(100)-oriented Si slab with a 2×1 reconstruction and every dimer atom singly terminated by Cl, one impact of a neutral 25 eV Xe atom, incident along the surface normal, on a trajectory passing 1.91 Å from the Si atom 1.2 Å below the top and 0.14 Å from the Si atom 2.5 Å below the top, substrate at 0 K by r²SCAN molecular dynamics (remark: one trajectory, not a mean) -> maximum depth d_max of Xe below the topmost host atom (negative above it) 3.53 Å, smallest projectile–Cl internuclear distance during the collision 2.76 Å, smallest projectile–Si internuclear distance during the collision 2.20 Å, maximum recoil energy of any Si target atom 4.10 eV, maximum recoil energy of any Cl target atom 0.76 eV